Crystal  Symmetry  Case  Method  Result
Fe4Ni3  R3m  (11-20) surface, 6.2 Å film  DFT (r2SCAN)  specific surface energy 2.31 J/m²
m-LaVO₄  -  arsenic-for-oxygen substitution (site 1 of 4), 1-in-16 replacement  DFT-LDA  cell spin magnetic moment 1 μB; largest atomic spin magnetic moment 0.682 μB